Cd<sub>2</sub>Zn<sub>2</sub>RhY [No. 44]
functional: PBEsol
Cd–neighbour distance averaged over the 6 closest atoms: 2.670 Å

Sn<sub>3</sub>CdAt<sub>8</sub> [No. 6]
functional: r2SCAN+rVV10
Cd–neighbour distance averaged over the 6 closest atoms: 3.116 Å
Sn–neighbour distance averaged over the 6 closest atoms: 3.254 Å